DFT results

1. 4H-silicon carbide, sulfur-on-carbon substitution adjacent to a silicon vacancy, 4H polytype, charge +1, spin 3/2, on the hexagonal site of Si and the quasi-cubic site of C, about Cs symmetry, nucleus: C with 4 Si at 1.88 to 1.90 Å, 2.91 Å from the atom with the most spin, mean of 2 alike: r²SCAN on HSE06 geometries (remark: a state with opposed spins is lower; the ground state is unsure; in a test radical the isotropic part was over 25% off the all-electron value) ¹³C isotropic hyperfine parameter a_iso 7.11 MHz, dipolar ¹³C hyperfine coupling constant T (A∥ = a_iso + 2T) 1.56 MHz
2. cubic diamond (carbon), beryllium substitutional adjacent to interstitial carbon, charge -1, spin 1/2, about C1 symmetry, nucleus: C with 3 C at 1.25 to 1.45 Å and 1 Be at 1.82 Å, part of the defect, 1.25 Å from the atom with the most spin: hybrid DFT (HSE06) (remark: this charge is never the stable one) ¹³C isotropic hyperfine parameter a_iso -29.3 MHz, dipolar ¹³C hyperfine coupling constant T (A∥ = a_iso + 2T) -7.27 MHz, local spin population from Voronoi analysis -0.034 electrons, PAW-sphere s spin population of the atom -0.005 electrons, N_p↑ − N_p↓ in the atom's PAW sphere -0.042 electrons